DFT results

Compound & Symmetry & Case & Method & Remark & Result \\
\hline
aqueous cleavage of the Si-H bond of SiH(CH3)2-H (a cluster model of hydrogen-rich SiC or SiCO) by F⁻ & - & 3 additional explicit water molecules, 1 M etchant, associative mechanism & PBE0-D3(BJ)/SMD//B3LYP-D4 & this method missed its lab check & relative Gibbs energy of the pre-reactive complex (25 °C, separated reactants as zero) 31.5 kJ mol⁻¹; G_rel of the 1st TS (forming Si–F bond, 25 °C, zero at separated reactants) 90.6 kJ mol⁻¹; Gibbs energy of the 2nd intermediate with respect to the infinitely separated reactants at 25 °C (bond ruptured, new group attached to the centre) 95.0 kJ mol⁻¹; ΔG(separated reactants → H-transfer TS3) at 25 °C 98.8 kJ mol⁻¹; G_rel of the product complex (25 °C, reference: infinitely separated reactants) 4.5 kJ mol⁻¹ \\
α-cristobalite SiO2(101) with 4.9 single silanols per nm² & - & band of the Si-O stretch of O bonded to Hf and Si (mixed with the Hf-O stretch of O bonded to Hf and Si; one mode per cell) at the reacting site before the step O-HfCl3* + MeNH2 → O-HfCl2(NHMe)* + HCl (earlier: HfCl4 binds at O-H and loses Cl as HCl), 1.6 nm² cell & r²SCAN+rVV10 & such values missed their lab check in r2SCAN+rVV10 & harmonic vibrational wavenumber ν̃ 1031 cm^-1; ω_harm (D in place of H) 1033 cm^-1 \\
single Au atom adsorbed on the Cu(100) surface at a biaxial tensile strain of 3% & - & - & r²SCAN+rVV10 & this method missed its lab check on metal adatoms & adsorption energy relative to the free atom (negative = bound) -3.845 eV \\
amorphous In-Zn mixed oxide with a molar In-to-Zn ratio of 5:1 & - & O atom (bonded to 4 In; 3.42 Å from the defect) at an O vacancy holding one H (charge +1; as H on metal; the missing O was bonded to 3 In; nearest metals In at 2.0 Å, In at 2.3 Å, In at 2.3 Å, Zn at 3.0 Å and In at 3.4 Å) & LAK on r²SCAN geometries & such values missed their lab check; a learned potential made the glass & NQCC C_Q for ¹⁷O 1.85 MHz \\
WC (tungsten carbide) & #187 & WC-type phase, under pure shear stress on (10-11) along [-12-10] & RPBE & - & true shear stress at a shear strain of 19.5% 34.5 GPa; true shear stress at a shear strain of 21% 34.3 GPa; true shear stress at a shear strain of 21.9% 33.6 GPa; true shear stress at a shear strain of 22.8% 32.8 GPa; true shear stress at a shear strain of 24.5% 30.4 GPa \\
amorphous InGaZnO4 generated with a cooling rate of 270 K/ps & - & Ga atom (bonded to 4 O; 2.69 Å from the defect) at an O vacancy with one H 3.0 Å away (charge -1; as H on metal; the missing O was bonded to 1 In, 1 Ga and 1 Zn; the metals nearest to the vacant site are Zn at 1.6 Å, In at 2.0 Å, Ga at 2.5 Å, Zn at 3.1 Å and Zn at 3.5 Å) & r2SCAN & such values missed their lab check; a learned potential made the glass; it may ionize in a larger cell; metals trap two of the electrons, and in HSE06 such forms are almost never as stable as charge +1; includes a lasting rearrangement of the glass & ⁷¹Ga NMR quadrupolar coupling parameter C_Q -15.8 MHz; η (EFG) 0.83 \\
Y-doped polar orthorhombic HfO2 (Pca2₁) with Y on 12.5% of cation sites, compensating vacancies on 3.12% of O sites, and the dopants filling adjacent cation planes normal to b in turn & - & no applied stress or strain, modeled with a Hf28Y4O62 cell & r2SCAN & not checked against measurements & arithmetic mean of the Voigt and Reuss bulk moduli 203 GPa; shear modulus G (VRH) 97 GPa \\
the gas-phase dissociative electron attachment e⁻ + Se(OiPr)2 → Se(OiPr)⁻ + OiPr & - & - & ωB97M-V//ωB97X-D3(BJ) & not checked against measurements & thermodynamic threshold (T = 0 K) 0.64 eV \\